When the pre-reaction complex of the gas-phase ligand exchange Nb(CH<sub>3</sub>)<sub>2</sub>F<sub>3</sub> + Al(CH<sub>3</sub>)<sub>3</sub> → Nb(CH<sub>3</sub>)<sub>3</sub>F<sub>2</sub> + Al(CH<sub>3</sub>)<sub>2</sub>F (singlet spin state) is calculated with ωB97M-V//ωB97X-D3(BJ) (remark: not checked against measurements), the 298 K enthalpy referenced to the isolated reactants is -42.0 kJ mol⁻¹.
When the reactant complex of the gas-phase ligand exchange AlH(CH3)2 + Al(N(CH3)2)3 → AlH(N(CH3)2)(CH3) + Al(N(CH3)2)2(CH3) (singlet spin state) is calculated with PW6B95-D3(BJ)//ωB97X-D3(BJ) (remark: not checked against measurements), the 298 K enthalpy referenced to the isolated reactants is -174.0 kJ mol⁻¹.
We ran ωB97M-V//ωB97X-D3(BJ) on the product complex of the gas-phase protonolysis Zr(N(CH<sub>3</sub>)<sub>2</sub>)4 + CH<sub>3</sub>OH → Zr(N(CH<sub>3</sub>)<sub>2</sub>)3(CH<sub>3</sub>O) + HN(CH<sub>3</sub>)<sub>2</sub> (singlet spin state) (remark: not checked against measurements) and found that its 298 K enthalpy referenced to the isolated reactants is -137.6 kJ mol⁻¹.
We ran PBE0-D3(BJ)//ωB97X-D3(BJ) on the reactant complex of the gas-phase addition MoO2(acac)2 + CH3OH → MoO(CH3O)(acac)2(OH) (singlet; acac: acetylacetonate) (remark: not checked against measurements) and found that its 298 K enthalpy referenced to the isolated reactants is -33.7 kJ mol⁻¹.
We ran r2SCAN-D4//ωB97X-D3(BJ) on the reactant complex of the gas-phase abstraction Rh(EtCp)(cod) + CH3 → Rh(cyclo[C(CH2CH2)CHCHCHCH])(cod) + CH4 (doublet; cod: 1,5-cyclooctadiene) (remark: not checked against measurements) and found that its 298 K enthalpy referenced to the isolated reactants is -2.6 kJ mol⁻¹.
We ran PW6B95-D3(BJ)//ωB97X-D3(BJ) on the gas-phase adduct of AlH(CH<sub>3</sub>)<sub>2</sub> with H<sub>2</sub>O<sub>2</sub> preceding protonolysis to AlH(CH<sub>3</sub>)(OOH) and CH<sub>4</sub> (singlet spin state) (remark: not checked against measurements) and found that its 298 K enthalpy referenced to the isolated reactants is -73.2 kJ mol⁻¹.
We ran PBE0-D3(BJ)//ωB97X-D3(BJ) on the gas-phase adduct of Sc(CH<sub>3</sub>O)<sub>2</sub>Br with CH<sub>3</sub>OH preceding protonolysis to Sc(CH<sub>3</sub>O)<sub>3</sub> and HBr (singlet spin state) (remark: not checked against measurements) and found that its 298 K enthalpy referenced to the isolated reactants is -106.2 kJ mol⁻¹.
When the exit-channel complex of the gas-phase Ti(CH<sub>3</sub>)I<sub>3</sub> + Al(CH<sub>3</sub>)<sub>3</sub> → Ti(CH<sub>3</sub>)<sub>2</sub>I<sub>2</sub> + Al(CH<sub>3</sub>)<sub>2</sub>I ligand exchange (singlet spin state) is calculated with ωB97M-V//ωB97X-D3(BJ) (remark: not checked against measurements), the 298 K enthalpy referenced to the isolated reactants is -56.5 kJ mol⁻¹.